BN (F-43m), Be on B's site next to a vacancy of N, charge 0, atom: Be with 3 N at 1.63 Å, part of the defect; r2SCAN ΔSCF (remark: such values missed their lab check, which had only other elements); ΔE_B(Be 1s) relative to Be_B (q = -1): 1.35 eV
wurtzite BeO (P6_3mc), substitutional boron impurity at the beryllium site, charge -1, atom: Be with 4 O at 1.64 to 1.94 Å, 1 B at 1.84 Å and 1 Be at 2.10 Å, 1.8 Å from the defect; r2SCAN ΔSCF (remark: such values missed their lab check, which had only other elements); ΔBE(Be 1s) vs. defect-free bulk: -1.39 eV